Simulation summary

| compound | symmetry | system | theory | remark | ω$_{max}$(Γ) [cm-1] |
|---|---|---|---|---|---|
| cubic Ni$_{5}$Sc | F$\bar{4}$3m, cubic | biaxially strained by +0.8% in the (111) plane | DFT-HSE06 | without LO-TO splitting | 391 |